Calculated properties

At the DFT (r2SCAN) level, monoclinic Ca2Ag3TaO6 (calcium silver tantalum oxide) (C2/m) shows a computed E_g of 2.25 eV. At the HSE06+D3 level, BiSbCl6 (P3) shows a formation enthalpy of -1.04 eV per atom. At the vdW-DF3-opt2 level, tetragonal bismuth(III) oxyiodide (P4/nmm) shows a ρ of 7.93 g/cm^3 and an E_compound − E_competing phases of -57 meV per atom. As measured, it has a density of 7.922 g/cm³ (tetragonal, 298 K). At the r2SCAN+rVV10 level, orthorhombic Zr12P13Se11 (Pmm2) shows a magnetic moment per atom of 0.00 μB/atom.